Calculated properties

1. Pb<sub>2</sub>KCsCl<sub>6</sub> (space group Amm2): r²SCAN+rVV10 ΔH<sub>f</sub> -1.8 eV/atom